Calculated properties

Task: estimate the r2SCAN meta-GGA result for the Mg/ZnSe(110) interface.
Answer: interfacial energy σ -1.07 J/m²

Q: What does r2SCAN meta-GGA give for the Cr/Ga2AsP(110) interface?
A: The interfacial energy σ is 1.53 J/m².

Q: What does r2SCAN meta-GGA give for Gd3Si5 on Si(110), with segregated S?
A: The interfacial energy σ is 0.524 J/m².

Q: What does r2SCAN meta-GGA give for the Yb/InAlP2(001) interface?
A: The interfacial energy σ is -2.68 J/m².

Task: estimate the r2SCAN meta-GGA result for the TaSi2/InP(110) interface.
Answer: interfacial energy σ 1.62 J/m²

Q: What does r2SCAN meta-GGA give for the Nb3Ge/Si(110) interface?
A: The interfacial energy σ is 0.374 J/m².

Task: estimate the r2SCAN meta-GGA result for TiC on BP(110).
Answer: interfacial energy σ 0.207 J/m²

Task: estimate the r2SCAN meta-GGA result for the Ir/AlAs(110) interface.
Answer: interfacial energy σ 0.645 J/m²

Task: estimate the r2SCAN meta-GGA result for the Sm/Ga2AsSb(001) interface.
Answer: interfacial energy σ -3.10 J/m²

Task: estimate the r2SCAN meta-GGA result for the NbC/Si(100) interface.
Answer: interfacial energy σ 1.00 J/m²

Q: What does r2SCAN meta-GGA give for the Pb/AlP(110) interface?
A: The interfacial energy σ is 0.887 J/m².

Task: estimate the r2SCAN meta-GGA result for Tb on AlSb(110).
Answer: interfacial energy σ -1.87 J/m²

Q: What does r2SCAN meta-GGA give for Ti on Si(111)?
A: The interfacial energy σ is -1.70 J/m².

Task: estimate the r2SCAN meta-GGA result for ZrN on ZnSe(001).
Answer: interfacial energy σ 0.789 J/m²

Q: What does r2SCAN meta-GGA give for Ti5Si3 on Ge(111)?
A: The interfacial energy σ is 0.604 J/m².

Task: estimate the r2SCAN meta-GGA result for the TiSi/InGaAs2(110) interface.
Answer: interfacial energy σ 0.671 J/m²